Computed values

Compound	Space group	System	Theory	Calculated band gap [eV]
Sn4Se3SC4N4F4	Pm	-0.75% biaxial strain in the (001) plane	GW (G0W0 from PBEsol)	3.8